Computed values

When the aqueous equilibrium [Sb(H3SiO4)(OH)2] + H4SiO4 ⇌ [Sb(H3SiO4)2(OH)(H2O)] (ligand, in any protonation state: silicate) is calculated with PBE0-D3(BJ)/SMD//B3LYP-D4 with 12 explicit outer waters (remark: not checked against measurements, and ωB97M-V/SMD's mean absolute error on binding constants is 2.5 log units), the log10 equilibrium constant (25 °C) is -0.9.
We ran LC-ωPBE-D3(BJ)/SMD//B3LYP-D4 with no outer waters on [Hf(C2H5NO2)(OH)2(H2O)3]^2+ + C2H5NO2 <=> [Hf(C2H4NO2)(C2H5NO2)(OH)(H2O)3]^2+ + H2O (aqueous) (ligand, in any protonation state: glycinate) (remark: not checked against measurements, and ωB97M-V/SMD's mean absolute error on binding constants is 9.3 log units) and found that its log10 equilibrium constant (25 °C) is 4.3.
We ran PBE0-D3(BJ)/SMD//B3LYP-D4 with no outer waters on the equilibrium in water between reactants [Sb(OH)6]⁻ + C2H4O2 and products [Sb(C2H3O2)(OH)5]⁻ + H2O (ligand, in any protonation state: acetate) (remark: not checked against measurements, and ωB97M-V/SMD's mean absolute error on binding constants is 9.3 log units) and found that its log10 equilibrium constant (25 °C) is 1.0.
We ran PBE0-D3(BJ)/SMD//B3LYP-D4 with no outer waters on the aqueous equilibrium [Sb(C2H4NO2)(OH)2(H2O)] + C2H5NO2 ⇌ [Sb(C2H4NO2)2(OH)(H2O)] + H2O (ligand, in any protonation state: glycinate) (remark: not checked against measurements, and ωB97M-V/SMD's mean absolute error on binding constants is 9.3 log units) and found that its log10 equilibrium constant (25 °C) is -0.6.
We ran ωB97M-V/SMD//B3LYP-D4 with 12 explicit outer waters on the aqueous equilibrium [As(C2H3O2)(OH)2] + C2H4O2 ⇌ [As(C2H3O2)2(OH)(H2O)] (ligand, in any protonation state: acetate) (remark: not checked against measurements, and ωB97M-V/SMD's mean absolute error on binding constants is 2.5 log units) and found that its log10 equilibrium constant (25 °C) is -4.3 and its standard Gibbs free energy of reaction at 25 °C is 24.5 kJ/mol.
When the reaction of [Sn(OH)4(H2O)2] with C10H16N2O8 in water to give [Sn(C10H12N2O8)(H2O)2] and 4 H2O (ligand, in any protonation state: ethylenediaminetetraacetate) is calculated with r2SCAN-D4/SMD//B3LYP-D4 with no outer waters (remark: not checked against measurements, and ωB97M-V/SMD's mean absolute error on binding constants is 9.3 log units), the log10 equilibrium constant (25 °C) is 22.7.
When the formation of [Zr(C9H6NO)(OH)(H2O)4]²⁺ from [Zr(OH)2(H2O)6]²⁺ and C9H7NO with release of 3 H2O in aqueous solution (ligand, in any protonation state: 8-hydroxyquinolinate) is calculated with ωB97M-V/C-PCM//B3LYP-D4 with no outer waters (remark: not checked against measurements, and ωB97M-V/SMD's mean absolute error on binding constants is 9.3 log units), the log10 equilibrium constant (25 °C) is 7.9.
We ran ωB97M-V/C-PCM//B3LYP-D4 with no outer waters on the reaction [Si(C2O4)2(OH)2]²⁻ + C2H2O4 ⇌ [Si(C2O4)3]²⁻ + 2 H2O in aqueous solution (ligand, in any protonation state: oxalate) (remark: not checked against measurements, and ωB97M-V/SMD's mean absolute error on binding constants is 9.3 log units) and found that its log10 equilibrium constant (25 °C) is 12.3.
We ran ωB97M-V/SMD//B3LYP-D4 with 12 explicit outer waters on the complexation reaction [RuO(OH)4] + C3H4O4 ⇌ [RuO2(C3H3O4)(OH)(H2O)] + H2O in aqueous medium (ligand, in any protonation state: malonate) (remark: not checked against measurements, and ωB97M-V/SMD's mean absolute error on binding constants is 2.5 log units; a structure keeps a stray imaginary mode) and found that its log10 equilibrium constant (25 °C) is 2.5 and its standard Gibbs free energy of reaction at 25 °C is -14.5 kJ/mol.
When the formation of [Ti(C7H5O3)(OH)(H2O)3]²⁺ from [TiO(H2O)5]²⁺ and C7H6O3 with release of 2 H2O in aqueous solution (ligand, in any protonation state: salicylate) is calculated with ωB97M-V/SMD//B3LYP-D4 with 12 explicit outer waters (remark: not checked against measurements, and ωB97M-V/SMD's mean absolute error on binding constants is 2.5 log units), the log10 equilibrium constant (25 °C) is 3.9 and the standard Gibbs free energy of reaction at 25 °C is -22.3 kJ/mol.
When the reaction of [Hf(OH)4(H2O)2] with C6H13NO4 in water to give [Hf(C6H10NO4)(OH)(H2O)2] and 3 H2O (ligand, in any protonation state: bicinate) is calculated with PBE0-D3(BJ)/SMD//B3LYP-D4 with 12 explicit outer waters (remark: not checked against measurements, and ωB97M-V/SMD's mean absolute error on binding constants is 2.5 log units), the log10 equilibrium constant (25 °C) is 8.4.
We ran ωB97M-V/SMD//B3LYP-D4 with 12 explicit outer waters on the reaction of [Zr(OH)4(H2O)2] with C6H13NO4 in water to give [Zr(C6H10NO4)(OH)(H2O)2] and 3 H2O (ligand, in any protonation state: bicinate) (remark: not checked against measurements, and ωB97M-V/SMD's mean absolute error on binding constants is 2.5 log units) and found that its log10 equilibrium constant (25 °C) is 9.2 and its standard Gibbs free energy of reaction at 25 °C is -52.6 kJ/mol.
When the aqueous equilibrium [WO4]²⁻ + C2H4O3 ⇌ [WO2(C2H2O3)(OH)2]²⁻ (ligand, in any protonation state: glycolate) is calculated with ωB97M-V/SMD//B3LYP-D4 with 12 explicit outer waters (remark: not checked against measurements, and ωB97M-V/SMD's mean absolute error on binding constants is 2.5 log units), the log10 equilibrium constant (25 °C) is 5.3 and the standard Gibbs free energy of reaction at 25 °C is -30.1 kJ/mol.
We ran ωB97M-V/C-PCM//B3LYP-D4 with no outer waters on the reaction [TiO(OH)4]²⁻ + C3H6O3 ⇌ [TiO(C3H4O3)(OH)2]²⁻ + 2 H2O in aqueous solution (ligand, in any protonation state: L-lactate) (remark: not checked against measurements, and ωB97M-V/SMD's mean absolute error on binding constants is 9.3 log units) and found that its log10 equilibrium constant (25 °C) is 17.5.
We ran ωB97M-V/SMD//B3LYP-D4 with no outer waters on the aqueous equilibrium [TiO(C2H4NO2)(OH)3(H2O)]²⁻ + C2H5NO2 ⇌ [TiO(C2H4NO2)2(OH)2]²⁻ + 2 H2O (ligand, in any protonation state: glycinate) (remark: not checked against measurements, and ωB97M-V/SMD's mean absolute error on binding constants is 9.3 log units) and found that its log10 equilibrium constant (25 °C) is 8.6 and its standard Gibbs free energy of reaction at 25 °C is -49.1 kJ/mol.
We ran PBE0-D3(BJ)/SMD//B3LYP-D4 with no outer waters on the formation of [Zr(C10H14N2O8)(H2O)2]²⁺ from [Zr(OH)2(H2O)6]²⁺ and C10H16N2O8 with release of 6 H2O in aqueous solution (ligand, in any protonation state: ethylenediaminetetraacetate) (remark: not checked against measurements, and ωB97M-V/SMD's mean absolute error on binding constants is 9.3 log units) and found that its log10 equilibrium constant (25 °C) is 22.7.